Task: estimate the r²SCAN+rVV10 result for triclinic C9H8F7NSi (#2).
Answer: occupation n_2p per N atom 3.2, barycentre of the filled part of the N 2p band referenced to the valence band edge E_v -3.52 eV, occupation n_1s per H atom 0.7, barycentre of the filled part of the H 1s band referenced to the valence band edge E_v -5.22 eV, occupation n_3p per Si atom 1.0 and barycentre of the filled part of the Si 3p band referenced to the valence band edge E_v -6.26 eV

Q: What does r2SCAN give for hexagonal titanium rhodium phosphide TiRhP (#189)?
A: The occupation n_3d per Ti atom is 2.9, the DOS-weighted average of E − E_F over occupied Ti 3d states is -2.36 eV, the occupation n_4d per Rh atom is 8.2, the DOS-weighted average of E − E_F over occupied Rh 4d states is -3.48 eV, the occupation n_3p per P atom is 3.7 and the DOS-weighted average of E − E_F over occupied P 3p states is -5.13 eV.

Task: estimate the r²SCAN+U result for cubic calcium nickel oxide CaNi7O12 (#204).
Answer: occupation n_3d per Ni atom 8.0, DOS-weighted average of E − E_F over occupied Ni 3d states -3.86 eV, occupation n_2p per O atom 5.0 and DOS-weighted average of E − E_F over occupied O 2p states -3.39 eV

Q: What does r²SCAN+rVV10 give for triclinic HgC12N6H8Cl2 (#2)?
A: The occupation n_5d per Hg atom is 9.9, the barycentre of the filled part of the Hg 5d band referenced to the valence band edge E_v is -5.40 eV, the occupation n_2p per C atom is 2.7, the barycentre of the filled part of the C 2p band referenced to the valence band edge E_v is -5.40 eV, the occupation n_2p per N atom is 3.3 and the barycentre of the filled part of the N 2p band referenced to the valence band edge E_v is -4.67 eV.